DFT results

r2SCAN+U gives La5NiRe3O16 [#2] a formation energy from the elements of -2.87 eV atom⁻¹.
DFT (r2SCAN) gives NdCrB4 [#55] a resistivity–mean free path product along the worst axis of 193 ×10⁻¹⁶ Ω m².
hybrid DFT (HSE06) predicts that RbSiAsS4 [P21/m] has a calculated band-gap energy of 2.92 eV.
r2SCAN+rVV10 gives K3Sc3ZrTe8 [R-3m] a formation energy from the elements of -1.39 eV atom⁻¹.
DFT (r2SCAN) predicts that K2RaTa2O7 [#139] has a minimum Ta–O interatomic distance of 1.83 angstrom, a minimum K–O interatomic distance of 2.72 angstrom and a minimum Ra–O interatomic distance of 2.85 angstrom.
r2SCAN + SOC predicts that CsTlCrO4 [#11] has an Eg (r2SCAN+SOC) of 2.66 eV.
r2SCAN+rVV10 predicts that the 119Sn Mössbauer spectrum of Cs4YbSn3Se9 [R3] has a tin isomer shift referenced to SnO2 or CaSnO3 of 1.67 mm/s, an electric quadrupole splitting at the tin nucleus of -0.85 mm/s, an electric field gradient Vzz at Sn of 9.19 ×10²¹ V/m² and a Sn quadrupolar asymmetry parameter ηQ of 0.88.
r2SCAN+rVV10 predicts that Rb3Pb2SnCl9 [#164] has an electron effective mass in the ab plane of 0.38 m₀ and a me*[001] of 0.36 m₀.
DFT (r2SCAN) gives Ba2CdGa7 [P-4m2] a g(EF) of 0.31 per eV per atom.
DFT (r2SCAN) predicts that CeCuSb2 [#129] has an average Ce Bader charge of 1.49 e, an average Cu Bader charge of -0.10 e and an average Sb Bader charge of -0.70 e.
r2SCAN+U gives Ba5Cr3O13 [#4] an elastic tensor component C11 of 94.0 GPa, an elastic tensor component C12 of 37.6 GPa, an elastic tensor component C13 of 42.2 GPa, an elastic tensor component C22 of 89.1 GPa, an elastic tensor component C23 of 35.8 GPa and an elastic tensor component C33 of 93.2 GPa.
hybrid DFT (HSE06) predicts that MnMoO4 [#82] has a calculated band-gap energy of 4.32 eV.